We ran GGA-PBEsol on Mg3Sn2S2Te3 (space group R3m) and found that its E_f is -0.72 eV atom⁻¹. We ran HSE on CsPbBr₃ (space group Cmcm, #63) and found that its E_f is -1.46 eV atom⁻¹. We ran TM on V₂RhPt (space group Cmmm, #65) and found that its E_f is -0.48 eV atom⁻¹. We ran GGA-PBEsol on Au₂Ag₂Sn₃ (space group Amm2, #38) and found that its E_f is -0.01 eV atom⁻¹. We ran GGA-PBEsol on CoNi₂ (space group C2/m, #12) and found that its E_f is -0.01 eV atom⁻¹. We ran TPSS on Rb2AsGeH (space group P21/m) (remark: doubtful: it includes the strain energy of another functional's geometry) and found that its E_f is -0.31 eV atom⁻¹. When Pb₃ZnSnS₅ (space group R3m, #160) is calculated with r²SCAN, the E_f is -0.57 eV atom⁻¹. When NaLaSi₂O₆ (space group P4/mmm, #123) is calculated with SevenNet-l3i5 (machine-learned potential), the E_f is -2.65 eV atom⁻¹.